{"formula": "m-hafnium oxide", "case": "(Si(Hf) + C(O)) complex, charge -1, spin 1/2, on the O site with 4 Hf at a mean 2.20 Å, about C1 symmetry, nucleus: O with 1 Si at 1.66 Å and 2 Hf at 2.06 to 2.14 Å, 2.74 Å from the atom with the most spin", "xc": "PBEsol on HSE06 geometries", "remark": "this charge is never the stable one", "isotropic ¹⁷O hyperfine coupling a [MHz]": -5.32, "axial ¹⁷O hyperfine coupling b (A∥ = a + 2b) [MHz]": -2.37, "quadrupole coupling eQVzz/h of ¹⁷O [MHz]": -1.99, "net spin on the atom (in its Voronoi cell) [electrons]": 0.015}
{"formula": "corundum (alumina)", "case": "(Oᵢ + Ga(Al)) complex, charge +1, spin 1/2, about C1 symmetry, nucleus: O with 3 Al at 1.87 to 1.99 Å and 1 Ga at 1.90 Å, 2.36 Å from the atom with the most spin", "xc": "DD-PBE0 on HSE06 geometries", "isotropic ¹⁷O hyperfine coupling a [MHz]": -8.04, "axial ¹⁷O hyperfine coupling b (A∥ = a + 2b) [MHz]": -5.53, "quadrupole coupling eQVzz/h of ¹⁷O [MHz]": -2.75, "net spin on the atom (in its Voronoi cell) [electrons]": 0.028}